{"formula": "CoNiCu3", "sg": "Imm2", "case": "at 20 GPa", "xc": "PBEsol+DMFT", "theoretical band gap [eV]": 0.0}